Compound	Space group	Case	Functional	Density of electronic states g(E) within roughly 0.4 eV on either side of the Fermi level [states/eV per atom]
V2W2CN3	Fmm2	P substituting for N (next to 4 V and 2 W), 1 in 9	DFT-r2SCAN	0.267